DFT results

## NiCo$_{2}$Ru (P4/mmm), Au replacing Ru, 12.5% Au substitution
DFT-r2SCAN results
cell parameter a: 3.571 Å
unit-cell edge length c: 3.714 Å
⟨d⟩ from the doped site to its 12 NNs: 2.590 Å
volume change per atom: 1.028 %

## AlSc$_{4}$Y$_{3}$N$_{8}$ (P2), neutral vacant Sc site (site 1 of 4), periodic cell with 32 atoms
DFT-HSE06 results
remark: doubtful: the cells may be in different spin or electronic states, so their differences needn't come from the stated change
calculated largest spacing between adjacent energy levels near the Fermi level: 1.360 eV
calculated gap between the highest occupied and lowest unoccupied levels: 0.000 eV